{"compound": "Bi2TeS2", "space_group": "Pnma, #62", "method": "r²SCAN+rVV10", "average volume per atom [Å³ per atom]": 29.9}
{"compound": "Hf11Ga10", "space_group": "I4/mmm, #139", "method": "r²SCAN, from the optical spectrum", "conduction-electron plasma energy [eV]": 1.37}
{"compound": "Eu2RhH6 (331)", "space_group": "Fm-3m, #225", "method": "r²SCAN", "surface energy σ [J/m2]": 0.68}
{"compound": "ZnSb4O9", "space_group": "P2/c, #13", "method": "HSE06", "calculated smallest direct band-gap energy E_g,dir [eV]": 3.70}
{"compound": "ordered Hf0.75Ti0.25C", "space_group": "R-3m, #166", "method": "r²SCAN", "average volume per atom [Å³ per atom]": 11.9}
{"compound": "LiGeF3", "space_group": "R3m, #160", "method": "r²SCAN+rVV10", "rigidity modulus [GPa]": 14, "Young's modulus [GPa]": 36}
{"compound": "BaCoRuP2", "space_group": "I-4m2, #119", "method": "linear response in r²SCAN", "EPC constant λ": 0.24}
{"compound": "Cs2NaAsBr6 (311)", "space_group": "Fm-3m, #225", "method": "r²SCAN+rVV10", "surface energy σ [J/m2]": 0.31}